First-principles data

Task: estimate the DFT-r2SCAN result for the (001) Ni6PdFe2 surface (C2/m) (14.3-Å-thick slab) (remark: doubtful: it includes the strain energy of another functional's geometry).
Answer: surface formation energy 2.75 J/m2

Q: What does DFT (LDA) give for the (010) InTi2Hf3 surface (Cmmm) (19.8-Å-thick slab)?
A: The work function φ is 3.59 eV.

Q: What does SOGGA give for InAu4Sc2Mg (R-3m) (remark: doubtful: it includes the strain energy of another functional's geometry)?
A: The E_form is -0.69 eV per atom.

Task: estimate the DFT-PBEsol result for In substituting for Al (7-fold site) in Sr3Au2Al7 (C2/m) (1 in 21).
Answer: N(E) within ~0.4 eV of EF 0.424 states/eV per atom

Task: estimate the DFT-PBEsol result for the (010) surface of AgInSe2 (Pna21) (12.8 Å film).
Answer: electron affinity 4.73 eV

Q: What does PET-MAD-S 1.6 (machine-learned potential) give for WNb2Se6 (C2/m) (remark: doubtful: it includes the strain energy of another functional's geometry)?
A: The E_form is -0.79 eV per atom.

Q: What does RS-DDH give for CsPSSe2 (Immm)?
A: The calculated max. energy gap near EF is 3.130 eV and the calculated energy of the lowest unoccupied state relative to the highest occupied state is 3.130 eV.

Task: estimate the DFT-r2SCAN result for Pd2Au5Ag2 (C2/m).
Answer: E_form -0.11 eV per atom